1. an As dangling bond (backed by two Ga and one As) with O in place of the As near the interface of Al2O3 on As-terminated GaAs(001), 1.2 Å into the GaAs from interface 2, the lower As-terminated (001) face of GaAs against Al2O3: HISS (remark: one site in one model; the defect moves or rebonds away from this site; the same calculation in HSE06 missed its lab check) (+1/-1) charge transition level above the VBM of GaAs 0.45 eV
2. an O vacancy near the interface of HfO2 on GaAs(110), 0.8 Å into the amorphous HfO2 from interface 1, the upper (110) face of GaAs against HfO2, at a site bonded to 1 Ga + 2 Hf: HISS (remark: one site in one model; one charge is only metastable; the same calculation in HSE06 missed its lab check) (+1/0) charge transition level above the VBM of GaAs -0.12 eV